DFT results

extra O atom at an interstitial site near the amorphous SiO₂/amorphous InGaZnO₄ interface, 6.2 Å into the amorphous InGaZnO4 from interface 2, bonded to 1 In + 1 O + 1 Zn at charge +2, bonded to 2 Ga + 1 In + 1 Zn at charge -2, Fermi level at the VBM of amorphous InGaZnO4, against O2 molecules by HISS (remark: one site in one model; includes a wider rearrangement of the stack; not converged with the cell's size; its depth differs with its charge; not checked against measurements) → E_form(q = -2) 6.16 eV
In-Ga-O in the amorphous phase (In:Ga at. ratio 2:1), O atom (bonded to 3 In and 1 Ga; to 4 In without the defect; 2.70 Å from the defect) at interstitial H (charge -1; as H on metal; nearest metals In at 1.9 Å, In at 1.9 Å, In at 2.8 Å, In at 3.0 Å and In at 3.3 Å) by LAK on r²SCAN geometries (remark: such values missed their lab check; a learned potential made the glass; usually not the lowest form at this charge; includes a lasting rearrangement of the glass) → ¹⁷O NMR quadrupolar coupling parameter C_Q -1.68 MHz
gaseous ZrCl2(NEt2)⁻, singlet, anion of: dichloro(diethylamido)zirconium by ωB97M-V//ωB97X-D3(BJ) → triplet energy relative to the singlet (without ZPE) 0.23 eV
dissociation of adsorbed RhO(CH₂CHCH₂) into adsorbed Rh(CH₂CHCH₂) and O on Rh(211) by RPBE//rev-vdW-DF2 → intrinsic activation energy of the surface step, from the adsorbed reactant 0.33 eV
[Ga(C₂H₄NO₂)(H₂O)₄]²⁺(aq), octahedral, singlet, ligand bound by 1 amine N and 1 carboxyl O; ligand, in any protonation state: glycinate by B3LYP-D4/C-PCM with 12 explicit outer waters → average bond distance between Ga and the carboxyl O of the ligand 1.956 Å, mean coordination bond length ⟨Ga–N(amine)⟩ 2.049 Å, ⟨r(Ga–OH2)⟩ 2.023 Å, number of H-bonds donated to outer-shell waters 10, number of HOH···solute hydrogen bonds from the outer waters 3
NaCl-type MgO with 5 Be substituted for Mg per 16 formula units, one quasi-random cell, stress-free, space group P1, pseudocubic axes a ≤ b ≤ c by DFT (PBEsol) (remark: the same calculation in PBEsol on the r2SCAN+rVV10 structure missed its lab check) → optical relative permittivity parallel to a 3.17, optical dielectric constant along the b axis 3.16, electronic (ion-clamped) permittivity along c 3.18
amorphous In-Ga-Zn oxide (In:Ga:Zn = 1:3:2), 36 Ga atoms, defect-free, quenched sample 2 by DFT (r2SCAN) (remark: such values missed their lab check; a learned potential made the glass) → overall mean magnitude of the ⁷¹Ga NMR quadrupolar coupling C_Q 16.1 MHz, average absolute ⁷¹Ga NQCC (C_Q) across the 31 sites bonded to 4 O atoms 15.1 MHz, average absolute ⁷¹Ga NQCC (C_Q) across the 5 sites bonded to 5 O atoms 22.3 MHz
clean TiN(100) surface, reaction MoCl5 → MoCl4* + Cl* at a full inhibitor layer of butanethiol (bound by BuSH → C4H9S* + ½ H2; 5.6 per nm²), 1.78 nm² cell, gas at 10 Pa by transition-state theory on optB88-vdW//r²SCAN+rVV10 (remark: not checked against measurements; from a constrained structure, not a true saddle; other bonds change too; the adsorbed precursor is ionized, so this holds only at about one per cell; the inhibitors move aside, over an unknown barrier; the reference layer relaxed to a lower form; the top may be a constrained point on the way into the layer; with estimated vibrations) → E_a(from adsorbed state, 400 °C) in the Arrhenius rate law 2.87 eV, log10(k/s⁻¹) from the adsorbed state at 400 °C -9.3, log10(r_fwd / s⁻¹) per site at 400 °C, reverse reaction neglected -15.7
clean AlN(101̄0) surface, In atom (bonded to 3 C, and to 2 N and Al of the surface) of intact adsorbed InMe3, coverage 1.08 per nm² by HSE06 ΔSCF on r²SCAN+rVV10 geometries (remark: not checked against measurements; partly dissociated, with a bond stretched by over 18%; at best metastable, as a reacted form is lower) → In 3d5/2 CLS w.r.t. In bound to 3 C in gaseous Me3In -0.47 eV
amorphous Si₃N₄ with 4.3 NH₂ and 4.3 NH per 100 Å² of surface, reaction [C2H3O2]* + HfI4 → I* + [C2H3O2]HfI3 at a full inhibitor layer of acetic acid (bound by AcOH + NH2* → C2H3O2* + NH3; 4.3 per nm²), 1.16 nm² cell by optB88-vdW//r²SCAN+rVV10 (remark: not checked against measurements; its edge-sharing tetrahedra may be unusually reactive; one patch of a glass that a learned potential made; the slab has a lower form) → apparent activation energy relative to the separated reactants 1.34 eV, transition-state energy relative to the adsorbed state 2.67 eV, reaction energy before product desorption, relative to the separated reactants 0.15 eV, reaction energy from the separated reactants to the separated products 0.39 eV
amorphous TiO₂ with 4.1 OH per 100 Å² of surface, reaction O-H* + Ru(cymene)(chd) → O-Ru(chd)(cymene·H)* (Ru(cymene)(chd) = (1,3-cyclohexadiene)(p-cymene)ruthenium), 1.46 nm² cell, gas at 10 Pa by transition-state theory on rev-vdW-DF2//r²SCAN+rVV10 (remark: this method missed its lab check on sticking probabilities; a lower path may exist; one patch of a glass that a learned potential made; with estimated vibrations) → log10(k/s⁻¹) from the adsorbed state at 250 °C -1.9
oxygen as an impurity at the asymmetrical 70° (10 6̄ 4̄ 1)//(8 6̄ 2̄ 9̄) boundary in h.c.p. ruthenium, lowest arrangement found, 7.94 solute atoms per nm² by RPBE (remark: not checked against measurements; the solute changed the boundary's structure) → average E_seg per solute atom with respect to the preferred site in bulk Ru, negative if bound -2.58 eV
In-Zn-O in the amorphous phase (In:Zn at. ratio 1:2), In atom (bonded to 5 O; to 6 O without the defect; 2.39 Å from the defect) at an O vacancy (charge +2; the missing O was bonded to 4 In; nearest metals In at 2.1 Å, In at 2.2 Å, In at 2.4 Å, In at 2.8 Å and Zn at 3.0 Å) by DFT (r2SCAN) (remark: not checked against measurements; a learned potential made the glass; includes a lasting rearrangement of the glass; without the cell's charged background, about 0.2 eV higher per unit of positive charge; with the core hole its sign may differ) → ΔE_B(In 1s, initial state) with respect to the pristine-film In average 0.44 eV, initial-state indium 1s core-electron binding energy minus that of the same atom without the defect 0.40 eV
dipolar dissociation (DD) channel e⁻ + AlCl₂(OCH₂CF₃) → [OCH₂CF₃]⁻ + [AlCl₂]⁺ + e⁻ (gas phase) by B2GP-PLYP-D3(BJ)//ωB97X-D3(BJ) (remark: not checked against measurements) → E_th (thermochemical, 0 K) 10.37 eV
ionization equilibrium [In(C₆H₄O₂)(H₂O)₄]⁺ ⇌ H⁺ + [In(C₆H₄O₂)(OH)(H₂O)₃] in aqueous media, ligand, in any protonation state: catecholate by r²SCAN-D4/SMD//B3LYP-D4 with no outer waters and a literature proton hydration energy (remark: the same calculation in ωB97M-V/SMD missed its lab check; the method's mean absolute error on like measurements is 4.0 log units) → ionisation constant pKa at 25 °C 3.2
bixbyite In2O3 (Ia-3), interstitial H next to interstitial O, charge 0, spin 1/2, about C1 symmetry, nucleus: In with 6 O at 2.13 to 2.26 Å, 2.5 Å from the atom with the most spin by hybrid DFT (HSE06) (remark: this charge is never the stable one; the isotropic part lacks core polarization) → smallest-magnitude principal component of the indium-115 hyperfine interaction -105 MHz, indium-115 hyperfine tensor eigenvalue with the second-largest absolute value -108 MHz, ¹¹⁵In HFC tensor principal value of greatest magnitude -113 MHz
Te-doped orthorhombic Pbcn HfO₂ with 3.12% of cation sites doped, stress-free, one quasi-random Hf31TeO64 cell by DFT-LDA (remark: not checked against measurements) → energy relative to the polar orthorhombic Pca2_1 phase 123.0 meV per formula unit
gas-phase dissociation Ru(EtCp)Me(CO)2⁺ → Ru(EtCp)Me(CO)⁺ + CO by ωB97M-V//ωB97X-D3(BJ) (remark: not checked against measurements) → dissociation energy at 0 K 1.43 eV
Gd-doped, O-deficient tetragonal ZrO₂ (P42/nmc) with Gd on 6.25% of cation sites and compensating vacancies on 1.56% of O sites, clamped to the polar phase's (001) plane at -2% biaxial strain, in its own lowest orientation, one quasi-random Zr30Gd2O63 cell by r²SCAN+rVV10 (remark: this method missed its lab check) → average low-frequency dielectric constant at constant strain 34.6, clamped static out-of-plane κ for a fourfold axis lying in the film plane 42.3, smallest eigenvalue of the static ε_r tensor at zero strain change 21.5, intermediate principal low-frequency dielectric constant at constant strain, ionic plus electronic 38.5, largest principal static relative permittivity ε^S 43.8
gas-phase dissociative electron attachment e⁻ + SnHEt3 → SnHEt2⁻ + C2H5 by r²SCAN-D4//ωB97X-D3(BJ) (remark: not checked against measurements) → E_th (thermochemical, 0 K) 0.82 eV
H_i near the pseudomorphic Si₀.₅Ge₀.₅/Si(001) interface, 1.4 Å into the Si0.5Ge0.5 from interface 1, bonded to 1 Ge + 1 Si at charge +1, bonded to 1 Si at charge -1 by DFT (r2SCAN) (remark: one site in one model; its depth differs with its charge; the same calculation in HSE06 missed its lab check) → ε(+1/-1) − E_VBM, Si₀.₅Ge₀.₅ 0.01 eV
the gas-phase reaction NbI3 → NbI2 + I by a collision-limit estimate on PBE0-D3(BJ) with Lindemann falloff (remark: not checked against measurements) → log10 of the upper-bound rate coefficient in s⁻¹ (300 °C, 100 Pa N₂ buffer gas) -12.5
amorphous Al₂O₃ with 7.2 OH per 100 Å² of surface, reaction O-H* + Mo(MeCp)(CO)2(NO) → O-Mo(CO)2(NO)* + MeCpH (Mo(MeCp)(CO)2(NO) = dicarbonyl(methylcyclopentadienyl)(nitrosyl)molybdenum) at a full inhibitor layer of acetic acid (bound by AcOH + OH* → C2H3O2* + H2O; 5.4 per nm²), 1.11 nm² cell, gas at 10 Pa by transition-state theory on rev-vdW-DF2//r²SCAN+rVV10 (remark: not checked against measurements; one patch of a glass that a learned potential made; the reference layer relaxed to a lower form; the slab has a lower form; with estimated vibrations) → log10 of the net rate per site in s⁻¹ at 150 °C, for this reaction in the absence of competing ones -32.5, log10 of the net rate per site in s⁻¹ at 250 °C, for this reaction in the absence of competing ones -26.7, log10 of the net rate per site in s⁻¹ at 350 °C, for this reaction in the absence of competing ones -22.8
a-In–Ga–Zn–O with cation ratio In:Ga:Zn = 2:1:2, O atom (bonded to 3 In and 1 Zn; 2.67 Å from the defect) at an O vacancy holding one H (charge +1; as H on metal; the missing O was bonded to 3 In and 1 Ga; nearest metals Ga at 1.9 Å, In at 2.2 Å, In at 2.4 Å, In at 2.5 Å and Ga at 3.4 Å) by HSE06 on r²SCAN geometries (remark: such values missed their lab check; a learned potential made the glass) → ¹⁷O NMR quadrupolar coupling parameter C_Q 3.55 MHz